formula, space group, system, functional, result
Cr2NbO5F, P1, -, r²SCAN+rVV10, total magnetic moment per atom 0.00 Bohr magnetons per atom
K4Au5Sn, Cm, treated as non-magnetic, r2SCAN meta-GGA, formation energy from the elements -0.35 eV/atom
Tm2Ge(TeO6)(TeO3)2, P1, treated as non-magnetic, r²SCAN+rVV10, formation energy from the elements -2.05 eV/atom
LiLuO2, P63mc, -, HSE06 hybrid DFT, calculated minimum direct band gap 5.91 eV; mass density 7.13 g/cm3; energy relative to competing phases 52 meV per atom
CaAgFeF6, R-3, -, r2SCAN meta-GGA, mass density 3.79 g/cm3; energy relative to competing phases 81 meV per atom; atomization energy per atom 4.42 eV/atom
LiPdAlF6, P-31c, -, r2SCAN meta-GGA, cell volume per atom 10.9 Å³ per atom
NaZn2InS4, R-3m, -, r²SCAN+rVV10, total magnetic moment per atom 0.00 Bohr magnetons per atom
RbAg3Te2, P-1, -, r²SCAN+rVV10, mass density 6.55 g/cm3; atomization energy per atom 3.01 eV/atom